Computed values

## Co$_{3}$SeSi$_{2}$S (R3m)
PET-OMat-S (machine-learned potential) results
volume per atom: 13.2 Å^3/atom